DFT results

[PBEsol on HSE06 geometries] wurtzite GaN (P63mc), Mg on Ga's site next to Mn on Ga's site, charge 0, spin 3/2, about Cs symmetry: combined contribution of all gallium atoms to the net spin magnetisation = 0.14 electrons, combined contribution of all magnesium atoms to the net spin magnetisation = 0.01 electrons, combined contribution of all manganese atoms to the net spin magnetisation = 2.68 electrons, combined contribution of all nitrogen atoms to the net spin magnetisation = 0.17 electrons